Calculated properties

crystal	space group	method	remark	formation energy referenced to the Imm2 phases of PbCd4Te5 and PbCd4Se5 [meV atom⁻¹]
PbCd4Te2Se3	Cm	PET-MAD-S 1.6+D3(BJ) (machine-learned potential)	doubtful: the cell and its end members may not have kept one structure	-6.956